coincidence interface of Ru(0001) with two sheets of graphene, matched at 13:16 surface cells, rotated by 13.9°, graphene strained by -1% and -1%
functional: rev-vdW-DF2
remark: not checked against measurements; an idealized interface; a lower structure may exist; its electronic or magnetic state is unsure
cleavage work within the ruthenium, leaving the interfacial ruthenium layer attached: 6.38 J/m^2

the coincidence interface of Ru(0001) with N-terminated WC-type TaN(0001), matched at 16:13 surface cells, rotated by 13.9°, TaN strained by 2.2% and 2.2%
functional: PBEsol
remark: not checked against measurements; an idealized interface; its electronic or magnetic state is unsure
cleavage work within the ruthenium, leaving the interfacial ruthenium layer attached: 6.33 J/m^2